DFT-r2SCAN predicts that the (101) facet of Ti<sub>3</sub>Sb (space group No. 140) (film thickness 9.3 Å) has a DOS within ~0.2 eV of E<sub>F</sub> of 0.971 states/eV per atom.
HISS predicts that a neutral vacant Ga site (Va<sub>Ga</sub>) (next to 3 Ru and 6 Sc) in ScRuGa (space group No. 189) (supercell size: 27 atoms) has a DOS within ~0.4 eV of E<sub>F</sub> of 0.306 states/eV per atom.
DFT-r2SCAN predicts that a neutral vacant Sc site (Va<sub>Sc</sub>) (site 4 of 5) in MgSc<sub>14</sub>Hf (space group No. 123) (supercell size: 32 atoms, reference: pure elements) has a formation energy E<sub>f</sub> of 2.1 eV.
DFT-HSE06 predicts that neutral Al on the Zn site (Al<sub>Zn</sub>) (site 1 of 2) in Zr<sub>4</sub>Zn<sub>3</sub>Al (space group No. 123) (supercell size: 32 atoms, reference: pure elements) (remark: doubtful: it includes the strain energy of another functional's geometry) has a formation energy E<sub>f</sub> of -0.4 eV.
rVV10 predicts that InAl<sub>4</sub>As<sub>3</sub>Sb<sub>2</sub> (space group No. 8) (remark: doubtful: it includes the strain energy of another functional's geometry) has a ΔH<sub>f</sub> of -0.3 eV per atom.
DFT-HSE06 predicts that Sb substituting for Fe in Co2FeAl (space group Fm-3m) (1 in 8) (remark: doubtful: it includes the strain energy of another functional's geometry) has an energy of substitution of 1.1 eV.
DFT-HSE06 predicts that Co<sub>4</sub>Ni<sub>4</sub>CuRu<sub>5</sub> (space group No. 6) has a total magnetic moment per atom of 1.2 Bohr magnetons per atom.
DFT-HSE06 predicts that the (001) surface of NpS2 (space group P4/nmm) (22.4 Å film) has a computed VBM–CBM gap of 0.0 eV.
DFT-HSE06 predicts that Ca<sub>5</sub>Ge<sub>3</sub> (space group No. 140) has a DOS within ~0.4 eV of E<sub>F</sub> of 0.394 states/eV per atom.
SevenNet-l3i5 (machine-learned potential) predicts that a substitutional Ca impurity at the La site (Ca<sub>La</sub>) in LaRuCo<sub>2</sub> (space group No. 160) (substituted fraction x = 1/8) has an energy of substitution of 0.7 eV.
optB86b-vdW predicts that LiCu<sub>2</sub>Si (space group No. 225) has a DOS within ~0.4 eV of E<sub>F</sub> of 0.215 states/eV per atom.
rVV10 gives SnGeS<sub>2</sub>Se<sub>2</sub> (space group No. 16) a hole effective mass (harmonic mean over directions) of 2.612 m0, a max. Γ phonon freq. (computed cell) of 379.1 cm^-1 and a ΔE<sub>mix</sub> vs. Pccm SnSSe and Pccm GeSSe of 2.111 meV/atom.